DFT results

compound  system  functional  remark  result
the gas-phase reaction [SnCl2]2 → 2 SnCl2  -  PBE0-D3(BJ)  -  heat of dissociation at 298 K 109.7 kJ/mol; reaction entropy ΔS_r (298 K, 1 bar) 167 J/(mol K)
interstitial C at the asymmetric 52.2° grain boundary (3 -4 0)/(2 -11 10) (Σ75) in bcc Mo  site ranked 87 of 140 from the most stable by a learned potential, 0.67 solute atoms per nm²  r2SCAN + Landauer transport  this method missed its lab check on pure metals' clean boundaries  increase in resistance-area product over the clean boundary 0.039 fΩ m²; area-specific resistance 0.983 fΩ m²; mean electron reflectivity seen from the (3 4̄ 0) grain 54.0 %; mean electron reflectivity seen from the (2 1̄1 10) grain 53.3 %; conductance per area from the Landauer formula 0.5458 ×10¹⁵ S/m²
F in place of O at the 180° domain wall on (100) in polar orthorhombic (Pca21) HfO2  with the tetragonal pattern reversed and the polar layers in register, charge +1, defect at (0.25, 0.75, 0.25) of the non-polar parent's cell, 3-fold O site, one defect per 51 Å² of wall, wall moving with oxygen crossing the cation plane  r2SCAN+rVV10  not checked against measurements; the wall slides freely from some places; uncorrected for its images' field, which can attract the wall  E_a for domain-wall motion past the defect (overall, easy direction) 0.407 eV; E_a for domain-wall motion past the defect (overall, hard direction) 0.409 eV
surface reaction CH₃CH₂CH₂CH₂_ads → CH₃CH₂CH₂CH_ads + H_ads on single-crystal Ir(211)  -  rev-vdW-DF2  -  TS C···H distance (bond cleavage) 1.55 Å; magnitude of the TS imaginary frequency with the slab atoms held fixed 732 1/cm; net charge on the adsorbate at the saddle point (Bader partitioning) -0.12 e; ZPE difference between transition state and initial state -0.09 eV